Computed values

At the LAK level, Cs4AsI in R-3m (remark: doubtful: the gap is so narrow that the bands may be crossed or inverted) shows a computed energy band gap of 0.02 eV.